DFT results

trigonal N3TiZr2 (P-3m1, No. 164) was studied in r2SCAN+D3(BJ)+SOC, where its density of states within about 0.4 eV of the Fermi level equals 0.336 states/eV per atom.
A neutral platinum vacancy (V_Pt) in orthorhombic Ge2PtZr (Pmn2_1, No. 31) (relative to the pure elements, supercell of 32 atoms) was studied in PBE (remark: doubtful: it includes the strain energy of another functional's geometry), where its formation energy equals 1.25 eV.
Within PBE, a nitrogen atom occupying a phosphorus lattice site (N_P) in tetragonal ordered AlP0.5As0.5 (P-4m2, No. 115) (1 out of 8) is found to have a theoretical widest gap near the Fermi level of 1.059 eV and a theoretical gap between filled and empty levels of 1.059 eV.
the rutile-type O2Ru(001) surface (4.6-Å-thick slab) was studied in r2SCAN+rVV10, where its work function equals 4.50 eV. As measured, O2Ru (P42/mnm) has a work function of 4.95 eV (uniformly oxidised above 600 C).
A neutral silicon vacancy (V_Si) (site 1 of 2) in monoclinic ordered Ge0.25Si0.75O2 (C2/m, No. 12) (36-site supercell) was studied in PBEsol, where its mean outward shift of the defect site's first shell of neighbours equals 0.108 Å and its largest shift of a host atom equals 0.142 Å.
Within HSE06, monoclinic BiGe2SbTe5 (Cm, No. 8) (remark: doubtful: it includes the strain energy of another functional's geometry) is found to have an energy of mixing from Ge2Sb2Te5 and Ge2Bi2Te5 in the Cm structure of 1.182 meV/atom.
A zinc atom occupying an aluminum lattice site (Zn_Al) in cubic ordered AlAs0.75P0.25 (P-43m, No. 215) (1 out of 16) was studied in r2SCAN, where its substitution energy equals 1.47 eV.
Within PBEsol, the tetragonal Ga2Hf(001) surface (I4_1/amd, No. 141) (18.9-Å-thick slab) is found to have a density of states within about 0.2 eV of the Fermi level of 0.308 states/eV per atom.
Within PBE, the tetragonal Mg2Zn(101) surface (I4/mmm, No. 139) (9.3-Å-thick slab) is found to have a mean distance to the nearest neighbour of 2.856 Å, a distance between the film's outermost nuclei of 8.326 Å and a shortest distance between two atoms of 2.834 Å.
Within PBE+D3(BJ), the rhombohedral AsBGaSb(11-20) surface (R3m, No. 160) (3.8-Å-thick slab) is found to have a theoretical smallest direct gap of 1.275 eV.
A neutral hafnium interstitial (Hf_i) in hexagonal HfN2V (P-6m2, No. 187) (32-site supercell) was studied in r2SCAN, where its largest shift of a host atom equals 0.290 Å.
trigonal Cu2InO4Sc (P-3m1, No. 164) was studied in PBEsol, where its formation energy equals -1.78 eV per atom.
Within GLLB-SC, the rock-salt MgSe(001) surface (16.3-Å-thick slab) is found to have a theoretical smallest direct gap of 4.361 eV. Experimentally, bulk MgSe (zincblende, F-43m) has a band gap of 4.0 eV.
Within rev-vdW-DF2, α-GeSe (remark: doubtful) is found to have a hole mass (harmonic mean over directions) of 0.319 m_e.
A neutral selenium vacancy (V_Se) (site 6 of 6) in trigonal HfSe6TiZr (P3m1, No. 156) (relative to the pure elements, supercell of 36 atoms) was studied in PET-OMat-S (machine-learned potential) (remark: doubtful: it includes the strain energy of another functional's geometry), where its formation energy equals 2.05 eV.
orthorhombic CN2Ti3 (Immm, No. 71) was studied in MACE-MPA-0 (machine-learned potential), where its shear modulus (Hill average) equals 206.0 GPa and its Young's modulus (Hill average) equals 498.1 GPa.
Li6MnCl8 (Fm-3m) was studied in r2SCAN+rVV10 (remark: doubtful), where its hole mass (harmonic mean over directions) equals 1.913 m_e.
Within WC, cubic Laves phase LaRu2 is found to have a density of states within about 0.4 eV of the Fermi level of 1.452 states/eV per atom.
Within PBE, a neutral hafnium vacancy (V_Hf) in tetragonal ordered Hf0.5Zr0.5O2 (P-4m2, No. 115) (relative to the pure elements, supercell of 24 atoms) is found to have a formation energy of 16.09 eV.
Within r2SCAN+rVV10, orthorhombic NiGe (Pnma) is found to have a density of states within about 0.2 eV of the Fermi level of 0.292 states/eV per atom.
Within PBEsol, monoclinic ordered In0.5Al0.5As (Cm, No. 8) is found to have a volume of 25.4 Å³ per atom.
hexagonal Rb3Sb (P63/mmc) was studied in PET-OMAD-S (machine-learned potential), where its volume equals 47.4 Å³ per atom.
monoclinic Hf3S5Se3Sn (Cm, No. 8) was studied in PBE, where its density of states within about 0.4 eV of the Fermi level equals 0.136 states/eV per atom.
the tetragonal BeTa2(101) surface (I4/mcm, No. 140) (7.5-Å-thick slab) was studied in MACE-MPA-0 (machine-learned potential), where its surface energy equals 2.44 J/m².